{"formula": "Si(100)-(2×1), with one H on each dimer atom", "case": "etch step (*Si)2(*SiH)Si• + CH2F2(g) → (*Si)2(*SiH)SiF + CH2F(g) (the dangling bond taking F from CH2F2), 1.18 nm² cell", "xc": "HSE06-D3(BJ)//r²SCAN+rVV10", "remark": "its k-points omit Γ, so the gap may be too wide", "lowest unoccupied energy level of the slab relative to vacuum after the reaction step and removal of any gaseous product [eV]": -3.61}
{"formula": "(0001) surface of β-Si₃N₄ covered with NH₂ (6.0 nm⁻²) and NH (6.0 nm⁻²)", "case": "reaction N-InMe(NH2)* + NH3 → N-In(NH2)2* + CH4 (co-reactant's ligand exchange; following N-H* + InMe3 → N-InMe2* + CH4 and then N-InMe2* + NH3 → N-InMe(NH2)* + CH4; the grafted In is bonded to one N and two NH2 of the surface), 1.50 nm² supercell", "xc": "HSE06-D3(BJ)//r²SCAN+rVV10", "slab LUMO energy relative to vacuum after the reaction step (any gaseous product removed) [eV]": -1.02}
{"formula": "Ge(110), with one H on each top Ge atom", "case": "etch step (*Ge)(*GeH)GeF2 → the surface without it + GeF2(g) (GeF2 leaving; once the site has reacted with 1 HF), 1.36 nm² cell", "xc": "HSE06-D3(BJ)//r²SCAN+rVV10", "remark": "its k-points omit Γ, so the gap may be too wide", "lowest unoccupied energy level of the slab relative to vacuum after the reaction step and removal of any gaseous product [eV]": -3.42}
{"formula": "α-cristobalite SiO₂(101) slab with 4.9 single Si–OH groups per square nanometer of surface", "case": "reaction Y-O-H* + ZrCl4 → Y-O-ZrCl3* + HCl (next cycle's ligand exchange; following O-H* + YCp3 → O-Y(C5H5)2* + CpH and then O-Y(C5H5)2* + H2O → O-Y(C5H5)(OH)* + CpH and then O-Y(C5H5)(OH)* + H2O → O-Y(OH)2* + CpH; the grafted Y is bonded to three O and one OH of the surface), 1.63 nm² supercell", "xc": "HSE06-D3(BJ)//r²SCAN+rVV10", "remark": "a surface group had already gained or lost an atom, unlike in the equation; the starting fragment isn't quite the equation's", "slab LUMO energy relative to vacuum after the reaction step (any gaseous product removed) [eV]": -2.46}